DFT results

an isolated pair of neutral K and Ru atoms, lowest electronic state found, relative to the separate atoms
functional: scalar-relativistic LDA
remark: not checked against measurements
E$_{int}$ at R = 2 Å: -0.836 eV
E$_{int}$ at R = 2.2 Å: -1.161 eV
E$_{int}$ at R = 2.4 Å: -1.382 eV
E$_{int}$ at R = 2.6 Å: -1.514 eV

oxygen vacancy (V_O) close to the interface between amorphous ZrO$_{2}$ and amorphous SiO$_{2}$, site with 1 Si and 1 Zr neighbors in amorphous ZrO$_{2}$, 0.3 Å away from interface 1
functional: HSE
remark: one site in one model; a lower structure may be missing; this method missed its lab check
E(+2/0) − E$_{V}$, with E$_{V}$ of amorphous ZrO$_{2}$: 3.30 eV
trap level (+2/0) below E$_{C}$ of a-ZrO$_{2}$: 1.76 eV
E(+2/0) − E$_{V}$, with E$_{V}$ of amorphous SiO$_{2}$: 4.07 eV
trap level (+2/0) below E$_{C}$ of a-SiO$_{2}$: 3.40 eV

cyclo[C(CH$_{2}$CH$_{3}$)(O)CCCHCHCH]_ad → CH$_{3}$CH$_{2}$C(O)CCCHCHCH_ad on the (321) surface of Mo
functional: RPBE//rev-vdW-DF2
remark: not checked against measurements
ΔE$_{r}$ (each adsorbed species calculated separately): -0.34 eV

gas-phase reaction ZnMe2 + H2O → ZnMe(OH) + CH4
functional: CCSD(T)//PBE0-D3(BJ)
remark: not checked against measurements; the barrier from the reactants' complex may be much higher
single-step enthalpy barrier at 298 K from separated reactants: 78.1 kJ mol⁻¹

isolated neutral Be–Sb diatomic system, lowest electronic state located, positive if the negative end points away from Sb
functional: scalar-relativistic r²SCAN
net electric dipole at a pair distance of 0.4 Å: -0.81 D
net electric dipole at a pair distance of 0.45 Å: -1.01 D
net electric dipole at a pair distance of 0.5 Å: -0.97 D
net electric dipole at a pair distance of 0.6 Å: 0.07 D
net electric dipole at a pair distance of 0.7 Å: 0.25 D
net electric dipole at a pair distance of 0.8 Å: 0.52 D

amorphous InGaZnO$_{4}$ quenched at 270 K/ps, O atom (bonded to 3 In and 1 Zn; 3.39 Å from the defect) at an O vacancy (charge 0; the missing O was bonded to 2 In and 1 Ga; nearest metals In at 1.7 Å, In at 1.8 Å, Ga at 2.4 Å, Ga at 3.5 Å and In at 3.7 Å)
functional: LAK on r²SCAN geometries
remark: such values missed their lab check; a learned potential made the glass; includes a lasting rearrangement of the glass
¹⁷O QCC (C_Q): 1.07 MHz

model native oxide of Cu: Cu$_{2}$O(100), bridging OH coverage 5.6 per nm², reaction O-H* + MoO2Br2 → O-MoOBr2(OH)*, A = 1.43 nm² per cell
functional: r²SCAN+rVV10
remark: not checked against measurements
reaction energy from the separated reactants to the adsorbed products, with the surface annealed: -1.92 eV

the gas-phase dissociative electron attachment e⁻ + GeF2(OH) → GeF(OH) + F⁻
functional: r²SCAN-D4//ωB97X-D3(BJ)
remark: not checked against measurements
thermochemical reaction threshold ΔE(0 K): -0.14 eV

isolated neutral Br–Cs diatomic system, lowest-energy state found, zero impact parameter, as a function of c.m. collision energy
functional: scalar-relativistic r²SCAN
remark: not checked against measurements
minimum internuclear distance at a collision energy of 1000 eV: 0.690 Å
minimum internuclear distance at a collision energy of 3000 eV: 0.484 Å

methylated amorphous SiO2 (a model of SiOCH), with 2.8 Si-CH3 and 1.4 OH per nm², reaction OH* + pyrrole → NC4H4* + H2O, 1.45 nm² cell, gas at 10 Pa
functional: transition-state theory on HSE06-D3(BJ)//r²SCAN+rVV10
remark: r2SCAN+rVV10 missed its lab check on sticking probabilities; one patch of a glass that a learned potential made; the slab may have a lower form
log10 of the site-normalised net rate (s⁻¹) at 150 °C, parallel reactions not considered: -15.7
log10 of the site-normalised net rate (s⁻¹) at 250 °C, parallel reactions not considered: -12.7
log10 of the site-normalised net rate (s⁻¹) at 350 °C, parallel reactions not considered: -10.7
log10 of the site-normalised net rate (s⁻¹) at 450 °C, parallel reactions not considered: -9.2

gas-phase reaction SiMe → Si + Me
functional: PBE0-D3(BJ)
d$_{reactant}$(Si-C), leaving ligand: 1.888 Å
Wiberg-Mayer bond order to the leaving group (total): 1.02
relaxed bond force constant k$_{relaxed}$ for the bond that dissociates: 245 N/m
net charge on the dissociating ligand in the undissociated reactant from Bader analysis: -0.73 e
ΔE$_{elec}$ for dissociation into unrelaxed fragments: 337 kJ mol⁻¹

reaction ScCl$_{3}$(NH$_{3}$)(g) → ScCl$_{3}$(g) + NH$_{3}$(g)
functional: r²SCAN-D4//ωB97X-D3(BJ)
remark: not checked against measurements
bond dissociation energy (BDE) at 0 K: 1.55 eV

InN [P63mc], I1 stacking fault on (0001), under 3% tensile strain along the plane's normal, counting the work against that constant stress
functional: HSE06 on r²SCAN geometries
remark: not checked against measurements
fault energy per unit area: 37.2 mJ/m²

the aqueous cleavage of the Ge-O bond of Ge(OH)F2-OGe(OH)3 (a cluster model of GeO2) by H3PO4, 3 further explicit waters, etchant at 1 mol/L, associative path
functional: ωB97M-V/C-PCM//B3LYP-D4
remark: this method missed its lab check; the change with temperature is unreliable
decadic logarithm of the Eyring–Polanyi rate per bond in s⁻¹ at 80 °C with etchant at 1 mol dm⁻³: 6.7
decadic logarithm of the Eyring–Polanyi rate per bond in s⁻¹ at 160 °C with etchant at 1 mol dm⁻³: 7.5

gas-phase dissociation Mo(NtBu)(NH2) → Mo(NH2) + NtBu
functional: r²SCAN-D4//ωB97X-D3(BJ)
remark: not checked against measurements; a structure keeps a stray imaginary mode
bond dissociation energy (BDE) at 0 K: 4.57 eV

reactant complex of the gas-phase reaction Mo(MeCp)(CO)(NO) + B(OH)(OSiH3)2 → MoH(OB(OSiH3)2)(MeCp)(CO)(NO), singlet; second reactant: a molecular model of boron's hydroxyl; surface modeled: silica
functional: ωB97X-D3(BJ)
S$_{rel}$ (298 K, 1 bar, separated reactants as zero): -202.9 J/(mol K)
length of the additional Mo-Si bond between the two reactants: 2.54 Å
Mo-Si Mayer bond order (extra bond between the reactants): 0.77
length of the additional Mo-H bond between the two reactants: 1.70 Å
Mo-H Mayer bond order (extra bond between the reactants): 0.56
length of the additional C-Si bond between the two reactants: 2.70 Å

diamond (carbon), Pt on a lattice site, q = +2, no scattering by free electrons or holes
functional: PBEsol (partly with r²SCAN force constants) + T-matrix and Boltzmann transport
remark: the same calculation in r2SCAN missed its lab check on dopants that give free carriers; from a small supercell, whose images affect the defect strongly
defect concentration at which κ$_{latt}$(300 K) is 10% below its defect-free value: 1.4e+18 cm^-3
defect concentration at which κ$_{latt}$(300 K) is 50% below its defect-free value: 2e+19 cm^-3

fluorine transfer from adsorbed SiFCH3 to the Si-terminated (10-11) surface of hexagonal MoSi2 to form adsorbed SiCH3
functional: harmonic transition-state theory on rev-vdW-DF2
remark: this method missed its lab check on barriers
log10 of the rate constant of the forward reaction in s⁻¹ at 200 °C: 8.3
log10 of the rate constant of the forward reaction in s⁻¹ at 300 °C: 9.0
log10 of the rate constant of the forward reaction in s⁻¹ at 400 °C: 9.5
log₁₀(k_−1/s⁻¹), reverse step, per site with θ = 1 for each reacting adsorbate, T = 300 °C: 7.6

an O vacancy in amorphous In-Ga-Zn oxide (In:Ga:Zn = 1:1:4), 156-atom sample no. 1
functional: HSE06 (relaxed in HSE06)
remark: a learned potential made the glass; not checked against measurements; the highest saddle's energy is only estimated
long-range E$_{m}$ from the lowest-energy site in the +2 charge state: 1.66 eV

4H-silicon carbide [P6$_{3}$mc], O–C defect pair ($\mathrm{O_{i}}$–$\mathrm{C_{i}}$), 4H polytype, charge -1, spin 1/2, about Cs symmetry, nucleus: Si with 4 C at 1.76 to 1.89 Å, 1.76 Å from the atom with the most spin
functional: DD-PBE0 on HSE06 geometries
remark: the isotropic part lacks core polarization
²⁹Si Fermi contact term: 27.4 MHz
b(²⁹Si) (A∥ = a + 2b): 0.63 MHz

SiH$_{4}$(ads) on freestanding ML-WSe$_{2}$, not dissociated, surface concentration 0.66E14 cm-2
functional: RPA+rSE@PBEsol//r²SCAN+rVV10
remark: not checked against measurements
adsorption energy, negative when adsorption is favourable: -0.17 eV

reaction PtF$_{3}$(g) + e⁻ → PtF$_{2}$⁺(g) + F⁻(g) + e⁻
functional: ωB97M-V//ωB97X-D3(BJ)
remark: not checked against measurements
thermochemical reaction threshold ΔE(0 K): 10.32 eV

beta-Ga2O3 [C2/m], N on O's site, on the O site with 3 Ga neighbours at a mean 1.91 Å, net spin 0 μB at charge +3 and 1 μB at charge +2, in a metastable form at charge +3
functional: r²SCAN
remark: one charge is never the lowest (negative U); a lower electronic state was found; one charge would lose its carrier to a band; from an extrapolated curve; such barriers missed their lab check, and real ones can be far lower
classical electron-capture energy barrier from the crossing of the configuration-coordinate curves, initial charge +3: 0.70 eV
Marcus-theory energy barrier to electron capture, initial charge +3: 0.96 eV

zinc-blende ZnSe [F-43m], interstitial H next to interstitial H, in its lowest form at each charge
functional: HSE
remark: the pair may not be bound; not checked against measurements
(+2/0) transition level above the valence band: 0.27 eV
pressure derivative of the (+2/0) level position above the valence-band maximum: -85 meV/GPa
∂(E$_{CBM}$ − ε(+2/0))/∂P: 158 meV/GPa

the gas-phase ligand exchange SiCl4 + SiH(CH3)3 → SiHCl3 + SiCl(CH3)3
functional: ωB97X-D3(BJ)
activation entropy ΔS‡ at 298 K and 1 bar for the singlet pathway from isolated reactants: -155.1 J/(mol K)
ZPE correction to the singlet barrier height measured from the isolated reactants: 3.3 kJ mol⁻¹

wurtzite-type GaN with gadolinium substituted on 16.7% of the cation sites, (0001) film, 0% epitaxial strain, one Ga$_{40}$Gd$_{8}$N$_{48}$ SQS supercell
functional: r²SCAN+rVV10
remark: not checked against measurements
lattice constant a: 3.290 Å
c-axis lattice constant: 5.267 Å

fluorinated monoclinic ZrO2(-111), with 18.0 F per nm², band of the Zr-F stretch of F bonded to Zr (6 modes per cell), in-plane cell area of 1.3 nm²
functional: r²SCAN+rVV10
remark: such values missed their lab check in r2SCAN+rVV10
harmonic frequency ω of the band's lowest-frequency mode: 632 1/cm
highest harmonic frequency in the band: 684 1/cm
harmonic wavenumber ν̃ probed by a surface-normal electric field: 683 1/cm
harmonic vibrational frequency (E ∥ surface): 634 1/cm

peracetic acid oxidation of the Si–H bond of the Si model cluster Si(SiH$_{3}$)F$_{2}$–H in aqueous solution, microsolvated by 3 additional H2O, c(etchant) = 1 mol/L, oxidation in multiple steps
functional: ωB97M-V/SMD//B3LYP-D4
remark: this method missed its lab check
gas-phase electronic component of the free-energy barrier at 25 °C: 37.0 kJ mol⁻¹
implicit solvation term in ΔG‡ (25 °C): -13.9 kJ mol⁻¹
contribution of the zero-point energy change to the free energy of activation at 25 °C: 0.4 kJ mol⁻¹
ΔH$_{therm}$ contribution to ΔG‡(25 °C): -0.4 kJ mol⁻¹
activation entropy term −TΔS‡ at 25 °C: 53.0 kJ mol⁻¹

gaseous CBr2⁻, doublet, anion of: dibromomethylene
functional: ωB97X-D3(BJ)
E$_{ZPE}$: 0.068 eV

unpassivated Si(100) with a p(2×2) asymmetric-dimer structure compared to a-Al$_{2}$O$_{3}$ with 7.2 OH sites per square nanometer, initial uptake of SiH4 with no inhibitor, precursor partial pressure 10 Pa
functional: transition-state theory on rev-vdW-DF2//r²SCAN+rVV10 (no better than guessing on published processes)
remark: this method missed its lab check on sticking probabilities; first steps on ideal surfaces, not a film's selectivity; one patch of a glass that a learned potential made; the slab has a lower form; this approach missed its lab check on selectivity; uptake on Al2O3 is rough
number of orders of magnitude by which the uptake rate on bare Si exceeds that on Al$_{2}$O$_{3}$ at 400 °C: 3.4
number of orders of magnitude by which the uptake rate on bare Si exceeds that on Al$_{2}$O$_{3}$ at 500 °C: 2.7

zinc-blende AlAs [F-43m], Hf on Al's site, charge +1, no free-carrier scattering, 1e20 defects/cm³
functional: PBEsol (partly with r²SCAN force constants) + T-matrix and Boltzmann transport
remark: the same calculation in r2SCAN missed its lab check on dopants that give free carriers
lattice thermal conductivity at room temperature with defect scattering from the mass difference only: 27.8 W m⁻¹ K⁻¹

Si–O bond cleavage in Si(OCH$_{2}$CH$_{3}$)$_{3}$-OCH$_{2}$CH$_{3}$ via acid hydrolysis with H$_{3}$O⁺ in water, associative attack at 1 molar etchant, with 3 more water molecules included explicitly
functional: ωB97M-V/SMD//B3LYP-D4
remark: this method missed its lab check; probably too high, as the hydronium must stay beside the bond
ΔG$_{RC}$ relative to isolated reactants (T = 25 °C): 19.4 kJ mol⁻¹
first transition-state free energy with respect to infinitely separated reactants (silicon–oxygen bond formation and hydrogen transfer, 25 °C): 78.6 kJ mol⁻¹
G$_{rel}$ of the intermediate (adduct, 25 °C, separated reactants as reference): 60.6 kJ mol⁻¹
relative Gibbs energy of TS2 (Si-O cleavage and H transfer, 25 °C, separated reactants = 0): 74.4 kJ mol⁻¹
Gibbs free energy of the product complex relative to the separated reactants at 25 °C: 22.6 kJ mol⁻¹